Crystal & Space group & System & lab value & Method & Result \\
\hline
BaC & C2/m & - & - & DFT-r2SCAN & density 3.57 g/cm³; cohesive energy 4.91 eV/atom; states at Fermi level 0.643 per eV per atom \\
AuSbTe₃ & P3̄m1, no. 164 & - & - & r²SCAN+rVV10 & density 8.23 g/cm³; energy above competing phases 36 meV/atom; cohesive energy 2.89 eV/atom; states at Fermi level 0.28 per eV per atom \\
Ge₂Se₅ & C2, no. 5 & - & - & r²SCAN+rVV10 & density 4.77 g/cm³; energy above competing phases 15 meV/atom; cohesive energy 3.33 eV/atom \\
CBi & P2₁, no. 4 & - & - & r²SCAN+rVV10 & density 8.48 g/cm³; energy above competing phases 28 meV/atom; cohesive energy 5.10 eV/atom; states at Fermi level 0.10 per eV per atom \\
BaCrHfO₆ & P4̄2₁m, no. 113 & - & - & DFT-r2SCAN & density 5.56 g/cm³; energy above competing phases 183 meV/atom; cohesive energy 6.02 eV/atom \\
CsRbKAuPb₃Sn & Pc, no. 7 & - & - & r²SCAN+rVV10 & density 6.35 g/cm³; energy above competing phases -2 meV/atom; cohesive energy 2.75 eV/atom \\
Y2MoN4 & Pnma & - & - & DFT-r2SCAN & density 5.11 g/cm³; energy above competing phases -82 meV/atom; cohesive energy 6.16 eV/atom \\
monoclinic arsenic(III) selenide & P2₁/c, no. 14 & - & density = 4.85 g/cm³ (monoclinic, single crystal, 293 K) & r²SCAN+D4 & density 4.83 g/cm³; energy above competing phases -32 meV/atom \\
Zn3InAlN4 & Pbca & - & - & DFT-r2SCAN & density 5.99 g/cm³; energy above competing phases 44 meV/atom; cohesive energy 3.64 eV/atom \\
ZnSnWSe₅ & P1, no. 1 & - & - & r²SCAN+rVV10 & density 6.64 g/cm³; energy above competing phases 43 meV/atom; cohesive energy 3.94 eV/atom \\
GaV₂O₄ & P2/c, no. 13 & - & - & r²SCAN+U & density 5.28 g/cm³; energy above competing phases 14 meV/atom \\
ZrMo₂O₇ & P2₁/c, no. 14 & NSP calculation & - & r²SCAN+rVV10 & density 5.68 g/cm³; cohesive energy 6.32 eV/atom; states at Fermi level 0.246 per eV per atom \\
TlAgF₄ & I4₁/a, no. 88 & - & - & DFT-r2SCAN & density 7.64 g/cm³; energy above competing phases 26 meV/atom; cohesive energy 3.13 eV/atom \\
NiZnP2 & Cmcm & - & - & DFT-r2SCAN & density 4.64 g/cm³; energy above competing phases 129 meV/atom; cohesive energy 3.49 eV/atom; states at Fermi level 0.49 per eV per atom \\
Sr₂FeCrO₅ & Ima2, no. 46 & - & - & r²SCAN+U & density 5.02 g/cm³ \\
Ni₂Pd₄CuAg & P4/mmm, no. 123 & - & - & DFT-r2SCAN & density 10.70 g/cm³; energy above competing phases 25 meV/atom; cohesive energy 4.09 eV/atom; states at Fermi level 0.53 per eV per atom \\